Simulation summary

compound & space group & case & functional & calculated min. direct gap [eV] & measured \\
\hline
θ-Al$_{2}$O$_{3}$ (100) & C2/m, monoclinic & film 17.4 angstroms in thickness & hybrid DFT (HSE06) & 6.272 & bulk Al2O3 (α, R-3c): band gap = 8.8 eV (direct) \\